Calculations on Co7Fe5 (P3m1, No. 156) with LDA yield a near-Fermi-level density of states (DOS, window half-width ≈ 0.4 eV) of 1.666 states/eV per atom, a DOS spin polarization near E_F of -0.99 % and a max. atomic spin moment m_s of 1.690 μ_B.
Calculations on NbS5Te3W3 (P3m1, No. 156) with rev-vdW-DF2 yield a near-Fermi-level density of states (DOS, window half-width ≈ 0.4 eV) of 0.287 states/eV per atom.
With LDA, we obtain for the (100) surface of Hf3In4 (P4/mbm) (15.2 Å film) (remark: doubtful: it includes the strain energy of another functional's geometry) a specific surface energy of 1.58 J m⁻².
Calculations on neutral antisite hafnium on the arsenic sublattice (Hf_As) (site 2 of 2) in As6Ca3HfSc2 (C2/m, No. 12) (36-atom cell) with PBEsol yield a near-Fermi-level density of states (DOS, window half-width ≈ 0.4 eV) of 0.286 states/eV per atom.
With r2SCAN+D3(BJ)-ATM+SOC, we obtain for a (111)-oriented surface of Ca2Rh (Fm-3m, No. 225) (11.8 Å film) an E_vac − E_F of 2.62 eV.
With HSE06, we obtain for a substitutional tantalum impurity at the scandium site (Ta_Sc) in Cu5Sc (F-43m, No. 216) (1 in 4) a near-Fermi-level density of states (DOS, window half-width ≈ 0.4 eV) of 0.389 states/eV per atom.
Calculations on a neutral vacancy on the gallium sublattice (V_Ga) (site 2 of 3) in As4Ga3In3P2 (P3m1, No. 156) (48-atom cell) with r2SCAN yield an average nearest-neighbor outward relaxation at the defect site of -0.111 Å and a largest displacement of a host atom of 0.412 Å.
Calculations on a (100)-oriented surface of ordered InAs0.8Sb0.2 (Imm2, No. 44) (8.7 Å film) with HSE06 (remark: doubtful: it includes the strain energy of another functional's geometry) yield a specific surface energy of 0.48 J m⁻².
Calculations on the (010) surface of Mg2La3In4 (C2/m) (7.4 Å film) with r2SCAN yield a calculated VBM–CBM gap of 0.00 eV.
Calculations on a (100)-oriented surface of MoTa3 (Pmma, No. 51) (9.2 Å film) with LDA yield an E_vac − E_F of 4.92 eV.
Calculations on SrCoRuGe2 (I-4m2) with TM yield a near-Fermi-level density of states (DOS, window half-width ≈ 0.2 eV) of 0.523 states/eV per atom.
With r2SCAN, we obtain for Al3In2PdY3 (P-62m, No. 189) a cell parameter a of 7.169 Å, a unit-cell parameter c of 4.431 Å, a mass density of 5.758 g/cm^3, an average nearest-neighbor distance of 2.823 Å and a minimum interatomic distance of 2.743 Å.
With r2SCAN-L, we obtain for a neutral vacancy on the scandium sublattice (V_Sc) (site 2 of 3) in ordered Sc0.5Al0.5N (P2/m, No. 10) (32-atom cell, from the pure elements) (remark: doubtful: it includes the strain energy of another functional's geometry) an energy of formation of 8.92 eV.
Calculations on Si substituting for P (site 4 of 8) in TlP5 (Pmc21) (1 in 20) with PBEsol yield a calculated HOMO-LUMO energy gap ΔE_HL of 0.000 eV.
With r2SCAN, we obtain for a substitutional vanadium impurity at the titanium site (next to 2 Al, 12 Co and 2 Ti) in AlCo8TaTi2 (Pmm2, No. 25) (1 in 4) (remark: doubtful) a substitution energy E_sub of 0.97 eV.
Calculations on Pb substituting for Si in Pt2Si (I4/mmm) (1 in 8) with LDA yield a near-Fermi-level density of states (DOS, window half-width ≈ 0.4 eV) of 0.275 states/eV per atom.
Calculations on a neutral vacancy on the hafnium sublattice (V_Hf) in Co4Hf2ScSi4 (C2/m, No. 12) (33-atom cell) with r2SCAN yield an average nearest-neighbor outward relaxation at the defect site of -0.045 Å and a largest displacement of a host atom of 0.196 Å.
With PBEsol, we obtain for a (010)-oriented surface of Al2CuNi2Ti (Amm2, No. 38) (6.3 Å film) a specific surface energy of 1.69 J m⁻².
Calculations on a neutral Cu-on-Sn antisite (site 1 of 2) in CuGaSn3O8 (Cm) (26-atom cell, from the pure elements) with r2SCAN yield an energy of formation of 2.99 eV.
With r2SCAN, we obtain for Ca2LiS6Y3 (C2/m, No. 12) a mean interatomic distance between calcium and its 6 nearest neighbouring atoms of 2.803 Å and a mean interatomic distance between lithium and its 6 nearest neighbouring atoms of 2.767 Å.
Calculations on erbium manganite (Pnma, No. 62) with HSE06 yield a max. atomic spin moment m_s of 3.384 μ_B.
With HSE06, we obtain for Ga3In4Sr (P4/mmm, No. 123) a near-Fermi-level density of states (DOS, window half-width ≈ 0.4 eV) of 0.291 states/eV per atom.
With AM05, we obtain for Rh substituting for Si in B20 CoSi (P213) (1 in 16) a calculated HOMO-LUMO energy gap ΔE_HL of 0.000 eV.
Calculations on a (100)-oriented surface of AgAuCl6Fr2 (I4/mmm, No. 139) (7.2 Å film) with HSE06 yield an average nearest-neighbor distance of 2.581 Å, a separation of the film's two opposite outermost atomic planes of 7.055 Å and a minimum interatomic distance of 2.291 Å.